Simulation summary

Q: What does r²SCAN+rVV10 give for Sr2Hf3S8(100) surface (C2/m, no. 12)?
A: The surface energy is 0.45 J/m².

Task: estimate the r²SCAN+rVV10 result for UReO6 (P-3, no. 147).
Answer: density 7.67 g/cm³, energy above competing phases 32 meV/atom, cohesive energy 6.36 eV/atom and states at Fermi level 0.10 per eV per atom

Task: estimate the r²SCAN result for HgSiI2F6 (P-1).
Answer: magnetic moment 0.00 μB per atom

Q: What does r²SCAN give for FeRu3 (P-6m2, no. 187)?
A: The density is 11.29 g/cm³, the energy above competing phases is 79 meV/atom, the cohesive energy is 5.81 eV/atom and the states at Fermi level is 0.76 per eV per atom.

Task: estimate the r²SCAN result for PbMg2O4 (Pmma, no. 51).
Answer: calculated band gap 0.82 eV

Q: What does r²SCAN give for MgAl3O (P3m1, no. 156)?
A: The formation energy is -1.16 eV per atom.

Task: estimate the GGA-PBEsol result for LiV2Co2Pd7 (P4/mmm, no. 123).
Answer: density 10.08 g/cm³, energy above competing phases 59 meV/atom and states at Fermi level 0.70 per eV per atom

Q: What does r²SCAN+rVV10 give for Sc2SbTe5 (P3m1, no. 156)?
A: The formation energy is -0.86 eV per atom.